DFT results

[r²SCAN] antiperovskite Ti3InC (Pm-3m): modulus of rigidity = 98.3 GPa, Young's modulus E = 244 GPa, ν = 0.24, calculated density = 5.93 g/cm3, B = 157 GPa, universal anisotropy = 0.08
[r²SCAN] YPd2Al3 (P6/mmm): modulus of rigidity = 72.1 GPa, Young's modulus E = 181 GPa, ν = 0.26, calculated density = 6.07 g/cm3, B = 123 GPa, universal anisotropy = 0.05
[r²SCAN] CrFe2B4 (Immm): modulus of rigidity = 191 GPa, Young's modulus E = 456 GPa, ν = 0.19, calculated density = 6.24 g/cm3, B = 243 GPa, universal anisotropy = 0.16
[r²SCAN] CaIrAl (Pnma): modulus of rigidity = 33.5 GPa, Young's modulus E = 90.3 GPa, ν = 0.35, calculated density = 7.46 g/cm3, B = 98.7 GPa, universal anisotropy = 1.4
[r2SCAN+rVV10] BaCa2LaTe4 (P2/m): modulus of rigidity = 24.5 GPa, Young's modulus E = 61.7 GPa, ν = 0.26, calculated density = 5.18 g/cm3, B = 42.9 GPa, universal anisotropy = 1.6
[r²SCAN] MoPd6Ag (P4/mmm): modulus of rigidity = 69.3 GPa, Young's modulus E = 185 GPa, ν = 0.33, calculated density = 11.5 g/cm3, B = 185 GPa, universal anisotropy = 0.80
[r²SCAN] Mg2AlSbO6 (R3): modulus of rigidity = 115 GPa, Young's modulus E = 288 GPa, ν = 0.25, calculated density = 4.87 g/cm3, B = 194 GPa, universal anisotropy = 0.11
[r²SCAN] YAgGa2 (Pnma): modulus of rigidity = 53.8 GPa, Young's modulus E = 135 GPa, ν = 0.25, calculated density = 7.31 g/cm3, B = 89.8 GPa, universal anisotropy = 0.19
[r²SCAN] ordered YMg0.75Zn0.25 (P4/mmm): modulus of rigidity = 29.0 GPa, Young's modulus E = 72.3 GPa, ν = 0.25, calculated density = 3.88 g/cm3, B = 47.5 GPa, universal anisotropy = 1.9
[r²SCAN] SrLa3Al8 (R3m): modulus of rigidity = 47.4 GPa, Young's modulus E = 115 GPa, ν = 0.21, calculated density = 4.41 g/cm3, B = 65.4 GPa, universal anisotropy = 0.02
[r2SCAN+rVV10] PtRhSe4 (P2/m): modulus of rigidity = 34.2 GPa, Young's modulus E = 87.8 GPa, ν = 0.28, calculated density = 8.54 g/cm3, B = 59.7 GPa, universal anisotropy = 1.5
[r²SCAN] TmFe2B2 (I4/mmm): modulus of rigidity = 101 GPa, Young's modulus E = 257 GPa, ν = 0.27, calculated density = 8.97 g/cm3, B = 182 GPa, universal anisotropy = 3.1
[r²SCAN] ScNi9Ge2 (P4/mmm): modulus of rigidity = 84.2 GPa, Young's modulus E = 221 GPa, ν = 0.31, calculated density = 8.67 g/cm3, B = 194 GPa, universal anisotropy = 0.64
[r2SCAN+rVV10] AgTaNbS4 (P3m1): modulus of rigidity = 31.7 GPa, Young's modulus E = 82.1 GPa, ν = 0.30, calculated density = 6.46 g/cm3, B = 63.1 GPa, universal anisotropy = 4.7
[r²SCAN] Ti5C4N (R-3m): modulus of rigidity = 206 GPa, Young's modulus E = 492 GPa, ν = 0.20, calculated density = 5.00 g/cm3, B = 269 GPa, universal anisotropy = 0.00
[r²SCAN] ScAl3Ge3 (R-3): modulus of rigidity = 43.8 GPa, Young's modulus E = 108 GPa, ν = 0.24, calculated density = 3.99 g/cm3, B = 67.8 GPa, universal anisotropy = 0.22
[r²SCAN] CuMgO2 (I41/amd): modulus of rigidity = 91.6 GPa, Young's modulus E = 229 GPa, ν = 0.25, calculated density = 5.22 g/cm3, B = 130 GPa, universal anisotropy = 1.3
[r2SCAN+rVV10] Ba8Bi4H2O (I4/mmm): modulus of rigidity = 21.6 GPa, Young's modulus E = 53.5 GPa, ν = 0.24, calculated density = 6.21 g/cm3, B = 34.3 GPa, universal anisotropy = 0.23
[r2SCAN+rVV10] C3H4BrN3O3Pb (Pna21): modulus of rigidity = 10.2 GPa, Young's modulus E = 27.1 GPa, ν = 0.33, calculated density = 3.78 g/cm3, B = 23.6 GPa, universal anisotropy = 1.8
[r²SCAN] ordered Hf0.5Zr0.5CuSn2 (P4mm): modulus of rigidity = 45.5 GPa, Young's modulus E = 119 GPa, ν = 0.31, calculated density = 9.09 g/cm3, B = 103 GPa, universal anisotropy = 0.23
[r2SCAN+U] CoGaWO6 (P42nm): modulus of rigidity = 121 GPa, Young's modulus E = 311 GPa, ν = 0.29, calculated density = 7.56 g/cm3, B = 240 GPa, universal anisotropy = 1.4
[r2SCAN+U] MnP2O7 (P-1): modulus of rigidity = 50.3 GPa, Young's modulus E = 125 GPa, ν = 0.24, calculated density = 3.22 g/cm3, B = 73.6 GPa, universal anisotropy = 2.3
[r²SCAN] Sc3Al2Ge4 (C2/m): modulus of rigidity = 54.4 GPa, Young's modulus E = 134 GPa, ν = 0.23, calculated density = 4.69 g/cm3, B = 80.5 GPa, universal anisotropy = 0.54
[r²SCAN] GdNi2 (Fd-3m): modulus of rigidity = 48.6 GPa, Young's modulus E = 129 GPa, ν = 0.33, calculated density = 10 g/cm3, B = 125 GPa, universal anisotropy = 0.20
[r²SCAN] ZrPt5Al (P4/mmm): modulus of rigidity = 92.9 GPa, Young's modulus E = 243 GPa, ν = 0.31, calculated density = 16 g/cm3, B = 211 GPa, universal anisotropy = 0.23
[r²SCAN] Mn6NiPt (P4/mmm): modulus of rigidity = 72.4 GPa, Young's modulus E = 180 GPa, ν = 0.25, calculated density = 8.79 g/cm3, B = 119 GPa, universal anisotropy = 1.4
[r²SCAN] MnAgZn (P4/nmm): modulus of rigidity = 30.3 GPa, Young's modulus E = 82.0 GPa, ν = 0.35, calculated density = 8.27 g/cm3, B = 93.5 GPa, universal anisotropy = 8.2
[r2SCAN+U] NiCoFeF6 (P42nm): modulus of rigidity = 37.1 GPa, Young's modulus E = 101 GPa, ν = 0.36, calculated density = 4.54 g/cm3, B = 117 GPa, universal anisotropy = 2.6
[r2SCAN+rVV10] Bi4Sb3Te (Pm): modulus of rigidity = 14.4 GPa, Young's modulus E = 38.6 GPa, ν = 0.34, calculated density = 8.47 g/cm3, B = 39.1 GPa, universal anisotropy = 6.5
[r²SCAN] Ca6InO8 (Fm-3m): modulus of rigidity = 62.0 GPa, Young's modulus E = 155 GPa, ν = 0.25, calculated density = 3.70 g/cm3, B = 105 GPa, universal anisotropy = 0.01
[r²SCAN] CdZnO2 (Cmc21): modulus of rigidity = 34.5 GPa, Young's modulus E = 95.5 GPa, ν = 0.38, calculated density = 6.75 g/cm3, B = 132 GPa, universal anisotropy = 2.0
[r2SCAN+U] BaFe(BO3)2 (P-1): modulus of rigidity = 37.8 GPa, Young's modulus E = 100 GPa, ν = 0.33, calculated density = 4.25 g/cm3, B = 88.4 GPa, universal anisotropy = 3.0